Computed values

BEEF-vdW on rescaled rev-vdW-DF2 geometries predicts that a chemisorbed atomic O layer on the Pd(111) surface (5.0 O/nm²) (remark: the same calculation in rev-vdW-DF2 missed its lab check on pure metals) has a mean adsorption energy per O atom (O taken from gaseous H2O minus H2, negative if exothermic) of 1.26 eV.
BEEF-vdW on rescaled rev-vdW-DF2 geometries gives a chemisorbed atomic O layer on the Ru(10-11) surface (10.6 O/nm²) (remark: the same calculation in rev-vdW-DF2 missed its lab check on pure metals) a mean adsorption energy per O atom (O taken from gaseous H2O minus H2, negative if exothermic) of 0.01 eV.
RPBE on rescaled rev-vdW-DF2 geometries predicts that O/CoSi(100) with Co/Si termination, O present as an atomic layer (10.3 O/nm²) (remark: the same calculation in rev-vdW-DF2 missed its lab check on pure metals; the clean slab may be magnetic; metastable, as a structure with a displaced host atom lies lower) has a mean adsorption energy per O atom (O taken from gaseous H2O minus H2, negative if exothermic) of 0.17 eV.
rev-vdW-DF2 predicts that a layer of atomically adsorbed O on the Si-terminated Mo3Si(110) face (10.3 O/nm²) (remark: this method missed its lab check on pure metals) has a mean adsorption energy per O atom (O taken from gaseous H2O minus H2, negative if exothermic) of -0.81 eV.